crystal, symmetry, method, formation enthalpy [eV atom⁻¹]
In2NP, #160, PBEsol, 0.06
MoWCdSrO8, #82, PBEsol, -2.22